With DFT-HSE06, we obtain for BaSrSi4 in F-43m a theoretical band gap of 0.6 eV.
Calculations on SrYAl4 in F-43m, cubic with PET-OMAD-S (machine-learned potential) yield a G_Hill of 43.16 GPa, an isotropic Young's modulus in the Voigt–Reuss–Hill (VRH) scheme of 104.8 GPa, a second-order elastic constant C11 of 123.0 GPa, a second-order elastic constant C12 of 29.97 GPa, a second-order elastic constant C44 of 41.05 GPa and a Poisson's ratio from the Hill-averaged bulk and shear moduli of 0.214.
With DFT-HSE06, we obtain for Cd2HgZn3S6 in P3m1, trigonal a theoretical band gap of 1.9 eV.
With DFT-r2SCAN, we obtain for CoCuAl2 in Imm2, orthorhombic (remark: without LO-TO splitting) an ω_max(Γ) of 406 cm^-1.